Simulation summary

[LAK on r2SCAN geometries] amorphous-phase InGaZnO₄, O atom (neighbours In at 2.10 Å (which has 5 O), In at 2.12 Å (5 O), In at 2.13 Å (5 O); 2.85 Å from the defect) at an O vacancy (charge +2; the missing O was bonded to 1 In, 1 Ga and 1 Zn; nearest metals Zn at 2.3 Å, In at 2.6 Å, Ga at 2.7 Å, Zn at 3.2 Å and In at 3.4 Å) (remark: such values missed their lab check; a learned potential made the glass): nuclear quadrupole coupling constant C_Q of ¹⁷O = 5.32 MHz, EFG tensor asymmetry = 0.58
[HSE06 on r2SCAN geometries] amorphous In-Ga-O with In:Ga = 3:1, In atom (neighbours O at 2.10, 2.11, 2.17, 2.19 and 2.44 Å; nearest metal In at 3.23 Å; 3.72 Å from the defect) at an O vacancy (charge +1; the missing O was bonded to 4 In; nearest metals In at 2.0 Å, In at 2.2 Å, In at 2.3 Å, In at 3.0 Å and Ga at 3.2 Å) (remark: not checked against measurements; a learned potential made the glass; it may ionize in a larger cell; this method's Ga and In couplings were 30 to 70% too small in two measured radicals; the isotropic part lacks core polarization; this form is never the stable one in HSE06): ¹¹⁵In isotropic hyperfine coupling constant = 170 MHz, smallest-magnitude principal value of the ¹¹⁵In hyperfine tensor = 168 MHz, A_mid(¹¹⁵In) (hyperfine principal value of intermediate magnitude) = 169 MHz, largest-magnitude principal value of the ¹¹⁵In hyperfine tensor = 172 MHz
[DFT-r2SCAN] alpha-quartz SiO₂ in P3₂21, no. 154, C_{O}-Ge_{Si} associate, charge -2, atom: Si with 3 O at 1.63 to 1.65 Å and 1 C at 1.79 Å, part of the defect: ground-state partial charge on silicon from Bader analysis = 3.15 e, Bader charge difference Δq of Si (defective minus pristine crystal) = -0.11 e
[r2SCAN+rVV10] freestanding (-111)-oriented monoclinic HfO₂ (P21/c) thin film with a thickness of 3 cation layers, with 4 × (O replaced by 2 F) on each face per 44 Å² cell (remark: not checked against measurements): surface stress σ_s parallel to the 6.69 Å side of the cell (+ tensile, − compressive) = -0.03 N/m, surface stress component perpendicular to the 6.69 Å axis (positive in tension) = -0.99 N/m, magnitude of the surface shear stress along the 6.69 Å cell edge = 0.78 N/m
[r2SCAN+rVV10//rev-vdW-DF2] cyclo[CCCH(O)CHCH] adsorbed on Ru(10-15) (remark: the same calculation in rev-vdW-DF2 missed its lab check): formation energy w.r.t. H₂O(g) + CH₄(g) + H₂(g) = 5.55 eV